| Crystal | Space group | System | experiment | Functional | Work function [eV] |
|---|---|---|---|---|---|
| HfTi3N4 | Pm-3m | (210) surface, ending in Ti2N2 over HfTiN2 | - | r2SCAN | 2.82 |
| HfCr2 | Fd-3m | (111) surface, ending in Hf over Cr | - | r2SCAN | 3.98 |
| tetragonal ErPt$_{2}$Si$_{2}$ | I4/mmm, no. 139 | (101)-oriented surface, top layer Er, then Pt | - | r2SCAN | 2.68 |
| hexagonal TaZn$_{2}$ | P6$_{3}$/mmc, no. 194 | (10-10)-oriented surface, top layer 2 Zn, then 2 Zn and Ta$_{2}$Zn | - | r2SCAN | 4.35 |
| trigonal La$_{9}$In$_{3}$C$_{2}$ | P-3m1, no. 164 | (10-11)-oriented surface, top layer La$_{6}$C$_{2}$, then La$_{3}$In$_{3}$ | - | r2SCAN | 2.93 |
| tetragonal La$_{5}$Ru$_{2}$Sn | I4/mcm, no. 140 | (110)-oriented surface, top layer Ru, then 2 La | - | r2SCAN | 2.98 |
| cubic SrRh$_{2}$ | Fd-3m, no. 227 | (111)-oriented surface, top layer a half-occupied layer of Rh, then Sr | - | r2SCAN | 2.36 |
| tetragonal SrRh$_{2}$As$_{2}$ | I4/mmm, no. 139 | (001)-oriented surface, top layer As, then 2 Rh | - | r2SCAN | 4.50 |
| cubic HfMo$_{2}$ | Fd-3m, no. 227 | (311)-oriented surface, top layer Hf, then 3 Mo | - | r2SCAN | 3.96 |
| tetragonal Ti$_{2}$Pt$_{2}$GaBi | I-42d, no. 122 | (112)-oriented surface, top layer GaBi, then Pt | - | r2SCAN | 4.69 |
| hexagonal C40 TiSi$_{2}$ | - | (10-10)-oriented surface, top layer Ti, then 2 Si | TiSi2 (Fddd): work function = 4 eV | r2SCAN | 3.23 |
| SrPd2GaAl | P4/nmm | (101) surface, ending in half a plane of Sr over PdGa | - | r2SCAN | 2.85 |
| cubic Li$_{2}$RhAl | F-43m, no. 216 | (111)-oriented surface, top layer Li, then Rh | - | r2SCAN | 2.77 |
| delta-Sb$_{2}$Te | - | (0001)-oriented surface, top layer Sb, then Sb and Sb | - | r2SCAN+rVV10 | 4.41 |
| ScRe2O6 | P21/c | (100) surface, ending in O over Re | - | r2SCAN | 4.13 |
| tetragonal Ti$_{2}$NbBi | P4/mmm, no. 123 | (001)-oriented surface, top layer a half-occupied layer of Bi, then Ti | - | r2SCAN | 4.72 |
| tetragonal PtSi | P4/nmm, no. 129 | (100)-oriented surface, top layer a half-occupied layer of PtSi, then PtSi | PtSi (Pnma): work function = 5.4 eV (300 K) | r2SCAN | 5.03 |
| tetragonal Fe$_{6}$GaSi | P4/mmm, no. 123 | (101)-oriented surface, top layer a half-occupied layer of Fe, then GaSi, 2 Fe and 2 Fe | - | r2SCAN | 4.25 |
| orthorhombic Sc$_{6}$Pd$_{5}$Ge | Immm, no. 71 | (001)-oriented surface, top layer Sc$_{2}$Pd$_{2}$, then Sc$_{2}$PdGe | - | r2SCAN | 3.63 |
| trigonal Ca$_{3}$Ga$_{3}$Ge$_{3}$O$_{14}$ | P321, no. 150 | (11-20)-oriented surface, top layer Ga, then 2 Ca | - | r2SCAN | 3.65 |
| antiperovskite Ni$_{3}$CdN | - | (111)-oriented surface, top layer Ni$_{3}$Cd, then N | - | r2SCAN | 4.97 |
| CsCl-type ThTe | - | (110)-oriented surface, top layer ThTe, then ThTe | - | r2SCAN+rVV10 | 2.62 |
| TiCuSn | P63mc | (10-12) surface, ending in Sn over Cu and 2 Ti | - | r2SCAN | 4.24 |
| hexagonal MoN | P6$_{3}$/mmc, no. 194 | (0001)-oriented surface, top layer a half-occupied layer of N, then Mo | MoN (phase not stated): work function = 5.33 eV (capacitor top electrode material) | r2SCAN | 5.98 |
| orthorhombic CaLaTi$_{2}$O$_{6}$ | Pmn2$_{1}$, no. 31 | (100)-oriented surface, top layer CaLaO$_{2}$, then 2 O | - | r2SCAN | 1.93 |
| tetragonal Fe$_{6}$CoSi | P4/mmm, no. 123 | (101)-oriented surface, top layer 2 Fe, then CoSi | - | r2SCAN | 3.85 |
| tetragonal Y$_{11}$In$_{6}$Ge$_{4}$ | I4/mmm, no. 139 | (101)-oriented surface, top layer YGe, then 2 Y | - | r2SCAN | 3.32 |
| hexagonal InTi$_{4}$N$_{3}$ | P6$_{3}$/mmc, no. 194 | (0001)-oriented surface, top layer Ti, then N | - | r2SCAN | 4.80 |
| trigonal Ti$_{6}$O | P-31c, no. 163 | (10-10)-oriented surface, top layer Ti$_{4}$O, then 4 Ti | - | r2SCAN | 3.19 |
| D023 TiAl3 | I4/mmm | (114) surface, ending in TiAl3 over TiAl3 | - | r2SCAN | 4.37 |
| tetragonal Zr$_{2}$PdH$_{2}$ | I4/mmm, no. 139 | (101)-oriented surface, top layer a half-occupied layer of Pd, then H | - | r2SCAN | 3.91 |
| Y3MgAgAu2Ga2 | Amm2 | (011) surface, ending in Ga over YAg | - | r2SCAN | 3.83 |